Simulation summary

When the transition state for the gas-phase protolysis reaction PtF$_{6}$ + N$_{2}$H$_{4}$ → Pt(NH$_{2}$NH)F$_{5}$ + HF (on the triplet potential energy surface) is calculated with ωB97X-D3(BJ), the modulus of the imaginary frequency ω‡ is 232 1/cm, the Hirshfeld charge of the first reactant fragment is -0.44 e and the net spin population (α − β) on the first reactant moiety is 1.16. When the reaction CH3* → CH2* + H* (decomposition of an adsorbed fragment; the group's H moves to a surface N atom that is three or more bonds from its site, and its C atom bonds to a surface In atom that is two bonds from its site) at two bonded surface atoms (In-CH3 and N-H) on otherwise bare InN(10$\bar{1}$0) (1.61 nm² slab cell) is calculated with r2SCAN+rVV10, the H-N internuclear distance across the new bond in the optimized product structure is 1.02 Å and the C-In internuclear distance across the new bond in the optimized product structure is 2.25 Å. When a Ga atom (bonded to 5 O at 1.87 to 2.10 Å) in amorphous In-Ga oxide (In:Ga = 1:2) (defect-free, quenched sample 7) is calculated with r²SCAN (remark: such values missed their lab check; a learned potential made the glass), the ⁷¹Ga QCC (C_Q) is -20.9 MHz and the EFG tensor asymmetry is 0.25. When the gas-phase abstraction reaction of Ga(C$_{2}$H$_{5}$)$_{3}$ with CF$_{3}$ to give Ga(C$_{2}$H$_{4}$)(C$_{2}$H$_{5}$)$_{2}$ and CHF$_{3}$ is calculated with ωB97M-V//ωB97X-D3(BJ) (remark: this method missed its lab check on activation energies), the activation enthalpy ΔH‡ at 298 K for the doublet pathway from isolated reactants is 15.1 kJ/mol.